First-principles data

Task: estimate the transition-state theory on ωB97M-V//r2SCAN+rVV10 result for butanethiol adsorbed on a-HfO2 surface covered with fluorine at 6.7 atoms/nm² (1.19 nm² cell) (remark: not checked against measurements; includes a rearrangement of the surface; one patch of a glass that a learned potential made; the slab has a lower form).
Answer: Arrhenius activation energy of molecular desorption at 250 °C 1.26 eV, log10 of the rate coefficient for molecular desorption in s⁻¹ at 150 °C 3.0, log10 of the rate coefficient for molecular desorption in s⁻¹ at 250 °C 5.9, log10 of the rate coefficient for molecular desorption in s⁻¹ at 350 °C 7.8 and log10 of the rate coefficient for molecular desorption in s⁻¹ at 450 °C 9.2